F at the [1-10]-tilt Σ3 (111) symmetric grain boundary in bcc W, areal solute density 1.44 atoms/nm² / DFT-r2SCAN (remark: this method missed its lab check) / lowest segregation energy E_seg,min with respect to the most stable solute site in bulk W (negative if bound): -3.06 eV
F transport along the coincidence interface of W(110) with TiN(111), N-terminated, 14:13 supercell match, relative rotation 0.8°, with the strain (0.8% and -2.2%) applied to TiN / RPBE (remark: the same calculation in r2SCAN missed its lab check; an idealized interface; metastable, as the host can rebuild around the defect) / E_seg relative to the most stable bulk W site (negative = bound): -3.53 eV